Simulation summary

PBEsol run on WMo in Imma finished: DOS near E_F (about ±0.2 eV) = 0.527 states/eV per atom